Simulation summary

Crystal & Space group & Case & Theory & Result \\
\hline
Ni$_{2}$CoV$_{3}$Si$_{3}$ & P3m1, No. 156 & - & PBEsol & N(E) within ~0.2 eV of E$_{F}$ 0.864 states/eV per atom; Hill shear modulus 50.91 GPa; aggregate Young's modulus Y (VRH) 139.7 GPa; second-order elastic constant C$_{11}$ 247.6 GPa; second-order elastic constant C$_{12}$ 157.5 GPa; second-order elastic constant C$_{13}$ 136.1 GPa \\
Ni$_{7}$Mo$_{6}$(10-11) surface & R-3m, No. 166 & film thickness 4.0 Å & r2SCAN+rVV10 & work function 4.44 eV \\